Computed values

[DFT (PBEsol)] PdZrHfMg(110) (space group P4mm), 11.5-Å-thick slab: surface energy = 1.68 J/m2
[r2SCAN+rVV10+SOC] LaAuS2 (space group Pmma), (001) surface, 17.3 Å film (remark: doubtful: it includes the strain energy of another functional's geometry): surface energy = 0.48 J/m2